Computed values

HSE06 on r²SCAN geometries gives an O atom (bonded to 1 In and 2 Zn; to 2 In and 2 Zn without the defect; 3.22 Å from the defect) at an O vacancy (charge 0; the missing O was bonded to 3 In and 1 Zn; nearest metals In at 1.5 Å, In at 2.0 Å, Zn at 2.8 Å, In at 2.8 Å and In at 3.3 Å) in reduced-density amorphous InGaZnO4 (ρ = 5.24 g cm⁻³) (remark: such values missed their lab check; a learned potential made the glass) a ¹⁷O quadrupolar coupling constant C_Q of 4.77 MHz.

LAK on r²SCAN geometries gives an O atom (bonded to 2 In and 1 Zn; 3.71 Å from the defect) at interstitial H (charge -1; as H on metal; nearest metals Ga at 1.6 Å, Zn at 2.1 Å, Ga at 2.6 Å, Zn at 2.7 Å and Ga at 3.1 Å) in amorphous multicomponent oxide with In, Ga and Zn cations in a mole ratio of 1:1:2 (remark: such values missed their lab check; a learned potential made the glass; usually not the lowest form at this charge) a ¹⁷O quadrupolar coupling constant C_Q of 4.61 MHz.

DFT (r2SCAN) gives an O atom (bonded to 1 In, 1 Ga and 1 Zn; 2.99 Å from the defect) at interstitial H (charge -1; as a hydroxyl; nearest metals In at 2.4 Å, Zn at 2.6 Å, In at 2.8 Å, In at 2.8 Å and In at 3.1 Å) in amorphous multicomponent oxide with In, Ga and Zn cations in a mole ratio of 4:1:1 (remark: such values missed their lab check; a learned potential made the glass; metals trap two of the electrons, and in HSE06 such forms are almost never as stable as charge +1; includes a lasting rearrangement of the glass) a ¹⁷O quadrupolar coupling constant C_Q of 4.13 MHz and an EFG tensor asymmetry of 0.55.

DFT (r2SCAN) predicts that an O atom (bonded to 1 In, 1 Ga and 1 Zn; 3.33 Å from the defect) at an O vacancy (charge 0; the missing O was bonded to 1 In, 2 Ga and 1 Zn; nearest metals Ga at 1.6 Å, In at 1.7 Å, Ga at 2.1 Å, Zn at 2.5 Å and Zn at 3.6 Å) in amorphous multicomponent oxide with In, Ga and Zn cations in a mole ratio of 1:2:1 (remark: such values missed their lab check; a learned potential made the glass) has a ¹⁷O quadrupolar coupling constant C_Q of 4.61 MHz and an EFG tensor asymmetry of 0.44.

DFT (r2SCAN) gives an O atom (bonded to 3 In and 1 Zn; 3.67 Å from the defect) at an O vacancy holding one H (charge -1; as H on metal; the missing O was bonded to 3 In and 1 Zn; nearest metals In at 1.7 Å, In at 2.1 Å, In at 2.5 Å, In at 2.7 Å and Zn at 3.7 Å) in amorphous multicomponent oxide with In, Ga and Zn cations in a mole ratio of 3:1:2 (remark: such values missed their lab check; a learned potential made the glass; it may ionize in a larger cell; metals trap two of the electrons, and in HSE06 such forms are almost never as stable as charge +1) a ¹⁷O quadrupolar coupling constant C_Q of -2.71 MHz and an EFG tensor asymmetry of 0.76.

HSE06 on r²SCAN geometries gives an O atom (bonded to 3 Ga; 3.22 Å from the defect) at an O vacancy holding two H (charge +2; as one H on metal and a hydroxyl; the missing O was bonded to 3 Ga; nearest metals Ga at 1.8 Å, Ga at 1.9 Å, Ga at 2.2 Å, Ga at 2.8 Å and Ga at 2.9 Å) in glassy Ga2O3 (remark: such values missed their lab check; a learned potential made the glass) a ¹⁷O quadrupolar coupling constant C_Q of 5.29 MHz.

DFT (r2SCAN) predicts that an O atom (bonded to 1 In and 2 Zn at 1.90 to 2.03 Å) in amorphous In-Zn oxide (In:Zn = 1:2) (defect-free, quenched sample 2) (remark: such values missed their lab check; a learned potential made the glass) has a ¹⁷O quadrupolar coupling constant C_Q of 4.17 MHz and an EFG tensor asymmetry of 0.78.

r²SCAN with semicore states gives an O atom (bonded to 1 In and 3 Zn at 1.96 to 2.18 Å) in amorphous multicomponent oxide with In, Ga and Zn cations in a mole ratio of 5:1:6 (pristine, quenched model 4) (remark: such values missed their lab check; a learned potential made the glass) a ¹⁷O quadrupolar coupling constant C_Q of -1.62 MHz.

LAK on r²SCAN geometries gives an O atom (bonded to 3 In and 1 Zn; 3.82 Å from the defect) at interstitial H (charge -1; as a hydroxyl; nearest metals Zn at 2.4 Å, Zn at 2.5 Å, In at 2.7 Å, In at 2.7 Å and In at 3.5 Å) in amorphous indium zinc oxide with an atomic In:Zn ratio of 5:1 (remark: such values missed their lab check; a learned potential made the glass; it may ionize in a larger cell; metals trap two of the electrons, and in HSE06 such forms are almost never as stable as charge +1; includes a lasting rearrangement of the glass) a ¹⁷O quadrupolar coupling constant C_Q of 2.76 MHz.

DFT (r2SCAN) predicts that an O atom (bonded to 1 Ga and 3 Zn; 3.84 Å from the defect) at an O vacancy holding one H (charge +1; as H on metal; the missing O was bonded to 1 In, 1 Ga and 1 Zn; nearest metals Ga at 2.0 Å, Zn at 2.3 Å, In at 2.7 Å, Zn at 3.3 Å and Zn at 3.5 Å) in amorphous In-Ga-Zn oxide (In:Ga:Zn = 1:3:6) (remark: such values missed their lab check; a learned potential made the glass; includes a lasting rearrangement of the glass) has a ¹⁷O quadrupolar coupling constant C_Q of -1.24 MHz and an EFG tensor asymmetry of 0.81.

HSE06 on r²SCAN geometries predicts that an O atom (bonded to 2 Ga; to 3 Ga without the defect; 2.00 Å from the defect) at an O vacancy holding one H (charge -1; as H on metal; the missing O was bonded to 3 Ga; nearest metals Ga at 2.1 Å, Ga at 2.2 Å, Ga at 2.3 Å, Ga at 3.1 Å and Ga at 3.7 Å) in amorphous indium gallium oxide with an atomic In:Ga ratio of 1:5 (remark: such values missed their lab check; a learned potential made the glass; metals trap two of the electrons, and in HSE06 such forms are almost never as stable as charge +1; includes a lasting rearrangement of the glass) has a ¹⁷O quadrupolar coupling constant C_Q of -6.29 MHz.

DFT (r2SCAN) gives an O atom (bonded to 3 In and 1 Zn at 1.96 to 2.54 Å) in amorphous indium zinc oxide with an atomic In:Zn ratio of 1:1 (pristine, quenched model 1) (remark: such values missed their lab check; a learned potential made the glass) a ¹⁷O quadrupolar coupling constant C_Q of 2.74 MHz and an EFG tensor asymmetry of 0.85.